Simulation summary

When an ordered monolayer of the thiol C11H24S (R-SH → RS* + H*, R = undecyl, H* on a surface anion) on rutile SnO$_2$, clean (110) surface (molecules packed at 4.66 per nm², 2 to a cell) is calculated with rev-vdW-DF2 (remark: this kind of calculation missed its lab check; sensitive to the slab's thickness), the ML thickness (top atom of uncoated substrate to top atom of film, leaving out H) is 12.5 angstrom.

We ran rev-vdW-DF2 on an ordered monolayer of the sulfonic acid C12H26O3S (R-SO3H → RSO3* + H*, R = dodecyl, H* on a surface anion) on unmodified ZrO$_2$(001) in the monoclinic phase (molecules packed at 3.73 per nm², 1 to a cell) (remark: this kind of calculation missed its lab check) and found that its ML thickness (top atom of uncoated substrate to top atom of film, leaving out H) is 12.1 angstrom.

When an ordered monolayer of the phosphonic acid C7H9O3P (R-PO(OH)2 → RPO3H* + H*, R = benzyl, H* on a surface anion) on bare α-Al2O3(0001) (3.41 molecules per nm², 2 per cell) is calculated with rev-vdW-DF2 (remark: this kind of calculation missed its lab check; protons moved, so the layer isn't quite the equation's product; includes a rearrangement of the surface), the ML thickness (top atom of uncoated substrate to top atom of film, leaving out H) is 7.1 angstrom.